{"formula": "Sc8Y(110) surface", "sg": "No. 139", "case": "slab thickness = 20.7 Å", "xc": "HSE06", "density of states within about 0.2 eV of the Fermi level [states/eV per atom]": 1.556}
{"formula": "AuTe2Cl(010) surface", "sg": "No. 8", "case": "slab thickness = 6.0 Å", "xc": "HSE06", "remark": "doubtful", "density of states within about 0.2 eV of the Fermi level [states/eV per atom]": 0.170}